At the GAM level, AgNbSe3 [Cmcm] (remark: doubtful: it includes the strain energy of another functional's geometry) shows an enthalpy of formation of -0.17 eV/atom.
According to DFT-PBEsol, tetragonal LaRhAsO [P4/nmm] has an enthalpy of formation of -2.01 eV/atom.
According to r2SCAN+D3(BJ), cubic RuRhAlSi [F-43m] has an enthalpy of formation of -0.88 eV/atom.
At the DFT-PBEsol level, trigonal Li2PbF6 [P-31m] shows an enthalpy of formation of -2.42 eV/atom.
At the optB88-vdW level, orthorhombic NbV2C [Cmcm] (remark: doubtful: it includes the strain energy of another functional's geometry) shows an enthalpy of formation of -0.39 eV/atom.
At the MACE-MPA-0 (machine-learned potential) level, tetragonal HfTi3Mo4N4 [I4mm] shows an enthalpy of formation of -1.10 eV/atom.
At the mBEEF level, trigonal ScPbIO6 [P312] (remark: doubtful: it includes the strain energy of another functional's geometry) shows an enthalpy of formation of -1.69 eV/atom.
According to r2SCAN-L, monoclinic Sc3Au2Al4 [C2/m] (remark: doubtful: it includes the strain energy of another functional's geometry) has an enthalpy of formation of -0.63 eV/atom.
At the DFT (r2SCAN) level, tetragonal V5Si3 shows an enthalpy of formation of -0.62 eV/atom. As measured, it has a formation enthalpy of -400 kJ/mol (298 K).
According to PET-OMat-S (machine-learned potential), hexagonal Ca3Mg4 [P63/m] has an enthalpy of formation of -0.02 eV/atom.
According to SevenNet-0 (machine-learned potential), monoclinic RbNaCdO2 [C2/c] has an enthalpy of formation of -1.19 eV/atom.
At the SevenNet-l3i5 (machine-learned potential) level, trigonal Pt2AuSn6 [P-31m] shows an enthalpy of formation of -0.31 eV/atom.
At the PBEsol+D3(BJ) level, monoclinic AgSn2As3 [Cc] (remark: doubtful: it includes the strain energy of another functional's geometry) shows an enthalpy of formation of 0.08 eV/atom.
According to r2SCAN+D3(BJ), Mg6Pt5Ag [P2/m] has an enthalpy of formation of -0.81 eV/atom.
At the SevenNet-0 (machine-learned potential) level, hexagonal Ta2AgAl3 [P63/mmc] shows an enthalpy of formation of -0.17 eV/atom.
According to hybrid DFT (HSE06), orthorhombic NbSn [Cmcm] (remark: doubtful: it includes the strain energy of another functional's geometry) has an enthalpy of formation of -0.14 eV/atom.
According to r2SCAN+D3(BJ), triclinic Sb2SnTe4Se [P1] has an enthalpy of formation of -0.09 eV/atom.
According to TM, monoclinic LaSc2Rh9 [C2/m] (remark: doubtful: it includes the strain energy of another functional's geometry) has an enthalpy of formation of -0.46 eV/atom.
At the DFT (r2SCAN) level, Cs2AlF5 [P4/mmm] shows an enthalpy of formation of -3.53 eV/atom.
According to DFT (LDA), cubic antiperovskite Sr3SnO has an enthalpy of formation of -1.88 eV/atom.
According to PET-OMat-S+D3(BJ) (machine-learned potential), InGaTe3 [Cc] has an enthalpy of formation of -0.27 eV/atom.
At the hybrid DFT (HSE06) level, Pt3Te8 [R-3] (remark: doubtful: it includes the strain energy of another functional's geometry) shows an enthalpy of formation of -0.30 eV/atom.
According to WC, tetragonal TaWMo [I4mm] (remark: doubtful: it includes the strain energy of another functional's geometry) has an enthalpy of formation of -0.14 eV/atom.
According to r2SCAN+D3(BJ)-ATM, a two-dimensional crystal of monoclinic Hf3PtS4Te4 [P2/m] (1 monolayer) has an enthalpy of formation of -0.97 eV/atom.